| crystal | symmetry | case | theory | remark | result | measured |
|---|---|---|---|---|---|---|
| LiHfPd$_2$ | Fm$\bar{3}$m | - | PBEsol | - | volume 15.6 Å³ per atom | - |
| VSe (vanadium monoselenide) | P6$_3$/mmc | - | LDA | not the ground state | density of states within about 0.2 eV of the Fermi level 1.200 states/eV per atom; mean Fermi velocity 2.086 10⁵ m/s; spin polarisation near the Fermi level 63.47 %; largest spin moment on one atom 2.040 μB | - |
| MnFePdNi | P2/m | - | SevenNet-0 (machine-learned potential) | not the ground state; without LO-TO splitting | highest zone-center phonon 252 cm⁻¹ | - |
| CsCl-type strontium oxide | - | at 20 gigapascals | PBEsol+D3 | - | electron effective mass 0.41 electron masses | SrO (Fm-3m) at ambient pressure: electron mass 0.77 m_e (polaron, Hall mobility) |